DFT results

PBEsol run on tetragonal Cu3Zr5 (P4/mmm), neutral O interstitial (O_i), 32-atom simulation cell, Zr-rich chemical potentials (remark: doubtful: a label or description may not fit the structure that was computed) finished: formation enthalpy = -4.55 eV
optPBE-vdW run on monoclinic HgAu2SiSSe3 (Cm) finished: mean atomic volume = 26.1 Å3/atom
PBEsol run on C14 Os2Sm finished: near-Fermi-level density of states (DOS, window half-width ≈ 0.4 eV) = 2.957 states/eV per atom, degree of spin polarisation around EF = 66.16 %, largest atomic spin magnetic moment = 5.389 μ_B
HSE06 run on rhombohedral Bi2HgRb2Cs2 (R-3m) finished: cell length a = 6.491 Å, c = 32.29 Å